Crystal & System & Theory & Quadrupole coupling eQVzz/h of ⁴³Ca [MHz] & Field-gradient asymmetry η & Net spin on the atom (in its Voronoi cell) [electrons] & Net s spin on the atom (in its PAW sphere) [electrons] & Net p spin on the atom (in its PAW sphere) [electrons] & Net d spin on the atom (in its PAW sphere) [electrons] \\
\hline
α-gallium nitride & Ca atom occupying a Ga lattice site paired with a S atom occupying a N lattice site, charge +1, spin 1/2, about Cs symmetry, nucleus: Ca with 4 N at 2.18 to 2.53 Å and 1 S at 2.53 Å, part of the defect, 2.22 Å from the atom with the most spin & DFT-HSE06 & 3.64 & 0.16 & 0.040 & 0.003 & 0.013 & 0.025 \\